DFT results

We ran PET-OMAD-S (machine-learned potential) on Pd [Fm-3m] (+2% biaxial strain in the (001) plane) and found that its energy relative to the unstrained cell is 2.453 meV/atom and its mean in-plane stress, positive in tension is 1.344 GPa. We ran DFT (PBEsol) on TaWNbP3 [Cm] and found that its formation energy is -0.9 eV/atom. We ran vdW-DF-C09 on ordered Sn0.5Ge0.5S [P1] and found that its hole mass (harmonic mean over directions) is 0.311 m_e and its energy relative to the Pmn21 order is -1.376 meV/atom. When SnSiO4 [Cc] is calculated with MACE-MPA-0+D3(BJ) (machine-learned potential) (remark: without LO-TO splitting), the highest zone-center phonon frequency is 1030 cm-1. When HfTaN [Pm] (Pm order with 50% unlike pairs) is calculated with MACE-MPA-0 (machine-learned potential), the volume is 14 Å³/atom. When Co4NiPtCu2 [P2/m] is calculated with r2SCAN meta-GGA, the density of states within about 0.2 eV of the Fermi level is 0.826 states/eV per atom, the spin polarisation near the Fermi level is -67.72 % and the largest spin moment on one atom is 2.023 μB. When w-BN [P63mc] (-1% biaxial strain in the (10-10) plane) is calculated with DFT (PBEsol), the energy relative to the unstrained cell is 4.105 meV/atom and the mean in-plane stress, positive in tension is -10.87 GPa. When 1T-SnSe2 (+3% shear strain between [1-100] and [11-20]) is calculated with r2SCAN+D3(BJ), the calculated band gap is 0.5 eV. Experiment gives SnSe2 (P-3m1) a band gap of 1.0 eV (n-type). We ran DFT (PBEsol) on GaAlO3 [R3c] and found that its hole mass (harmonic mean over directions) is 1.484 m_e. We ran DFT (PBEsol) on LiIn3 [Pm-3m] and found that its bulk modulus is 41 GPa. We ran DFT (PBEsol) on SrSc2ZrO6 [P4/mmm] and found that its density is 4.855 g/cm³, its mean distance to the nearest neighbour is 2.126 Å, its lattice constant a is 3.921 Å, its lattice constant c is 8.116 Å and its mean distance from the Zr site to its 12 nearest neighbours is 2.608 Å. We ran AM05 on Pb2SnO4 [P42/mbc] (at 6 GPa) and found that its calculated smallest direct gap is 2.108 eV. We ran DFT (PBE) on NaLiTa2O6 [R3] (+0.75% uniaxial strain along [0001]) and found that its calculated band gap is 3.4 eV. When PbZnTe2 [P-4m2] is calculated with revPBE, the calculated band gap is 0.3 eV. We ran DFT-LDA on anatase (TiO2) (-1% uniaxial strain along [001]) and found that its calculated band gap is 2.0 eV. As measured, unstrained TiO2 (anatase, I41/amd) has a band gap of 3.2 eV (bulk). We ran MACE-MPA-0 (machine-learned potential) on NbMoN2 [P-6m2] (remark: without LO-TO splitting) and found that its highest zone-center phonon frequency is 550 cm-1.